crystal  symmetry  system  method  remark  result
Ti5GeSb2  I4/mcm  (101) surface, 11.5 Å film  r²SCAN+D3(BJ)-ATM  doubtful: it includes the strain energy of another functional's geometry  surface formation energy 1.79 J/m2
K2TeBr4I2  C2/m  (001) slab, 19.3 Å thick layer  PBEsol  -  surface formation energy 0.06 J/m2
Mg5Au4Ge  P4/mmm  -  r2SCAN  doubtful  electronic density of states near the Fermi level (within about 0.4 eV) 0.254 states/eV per atom
YbZnPb  P63mc  (10-10) surface, 16.3 Å film  r2SCAN  -  average nearest-neighbour interatomic distance 2.907 Å; film thickness (nucleus to nucleus) 15.40 Å; shortest interatomic contact 2.792 Å